Calculated properties

Q: What does r2SCAN on r2SCAN+rVV10 geometries give for a surface O atom (bonded to H and Hf, and to Hf of the adsorbate; 0.8 Å above the adsorbate-free surface's top heavy atom) beside the adsorbed product of the step O-H* + (O)2Hf(NEtMe)2* → (O)3Hf(NEtMe)* + HNEtMe (earlier: Hf(NEtMe)4 binds at O-H and loses NEtMe as HNEtMe, then the grafted group loses NEtMe as HNEtMe to another O-H) on HfO2(001) (monoclinic, hydroxylated, bridging OH at 7.6 nm⁻²) (adsorbate coverage of 0.95 per nm²) (remark: the product may have lower forms)?
A: The Bader charge on O in the ground state is -1.33 e and the Bader charge on O in the core-hole state, including the charge of the hole is -0.80 e.

Task: estimate the r²SCAN result for the H interstitial neighboring an Al-on-La substitution in A-La2O3 (charge -1, atom: O with 1 Al at 1.79 Å and 3 La at 2.54 to 2.65 Å, 1.8 Å from the defect).
Answer: ground-state Bader charge of O -1.53 e and O Bader charge variation ΔQ with respect to the perfect lattice -0.17 e

Q: What does r²SCAN give for a Ta-on-Hf substitution neighboring a Sr-on-Hf substitution in HfZrO4 [Pc, monoclinic] (polar orthorhombic phase, Hf and Zr in alternate (001) planes, charge -1, atom: O with 1 Ta at 1.86 Å, 1 Zr at 2.19 Å and 1 Sr at 2.44 Å, 1.9 Å from the defect)?
A: The ground-state Bader charge of O is -1.22 e and the O Bader charge variation ΔQ with respect to the perfect lattice is 0.10 e.

Task: estimate the r²SCAN result for Ga on Zr's site next to La on Zr's site in monoclinic ZrO2 [P21/c] (charge -2).
Answer: net atomic charge from Bader analysis for one O atom 4.0 Å from the center of the defect -1.36 e, net atomic charge from Bader analysis for one O atom 4.3 Å from the center of the defect -1.36 e and net atomic charge from Bader analysis for one Zr atom 4.6 Å from the center of the defect 2.65 e

Task: estimate the r2SCAN on r2SCAN+rVV10 geometries result for an O atom (in Cl2HO3Si; bonded to 2 O) of the adsorbed product of the step O-SiHCl2* + O3 → O-SiCl2(OOOH)* (earlier: SiHCl3 binds at O-H and loses Cl as HCl) on α-cristobalite SiO2(101) surface with 4.9 single silanol groups per nm² (adsorbate coverage of 0.61 per nm²) (remark: the product may have lower forms; less sure, as electrons probably drifted into a level that the hole pulls down).
Answer: Bader charge on O in the core-hole state, including the charge of the hole 0.05 e and adsorbate's uptake of Bader electrons in response to core ionisation (overstates the charge transfer) 0.10

Q: What does r²SCAN give for an O vacancy defect neighboring a Be-on-Ga substitution in monoclinic Ga2O3 (defect charge +1, 3-fold O site (O–Ga 1.84–1.94 Å) and 4-fold Ga site (Ga–O 1.84–1.87 Å))?
A: The average net Bader charge of 2 oxygen atoms at a distance of 1.9 Å from the defect centre is -1.43 e, the net atomic charge from Bader analysis for one O atom 2.2 Å from the center of the defect is -1.45 e, the average net Bader charge of 2 gallium atoms at a distance of 3.0 Å from the defect centre is 1.92 e, the average net Bader charge of 2 gallium atoms at a distance of 3.1 Å from the defect centre is 1.94 e, the average net Bader charge of 2 oxygen atoms at a distance of 3.1 Å from the defect centre is -1.29 e and the net atomic charge from Bader analysis for one O atom 3.7 Å from the center of the defect is -1.30 e.

Task: estimate the r²SCAN result for Hf on Al's site next to interstitial O in alpha-Al2O3 [R-3c] (charge -1).
Answer: net atomic charge from Bader analysis for one O atom 1.0 Å from the center of the defect -1.51 e, net atomic charge from Bader analysis for one O atom 1.8 Å from the center of the defect -1.50 e, average net Bader charge of 2 oxygen atoms at a distance of 2.2 Å from the defect centre -1.56 e, net atomic charge from Bader analysis for one Al atom 2.3 Å from the center of the defect 2.52 e, net atomic charge from Bader analysis for one Al atom 2.5 Å from the center of the defect 2.51 e and net atomic charge from Bader analysis for one Al atom 2.6 Å from the center of the defect 2.52 e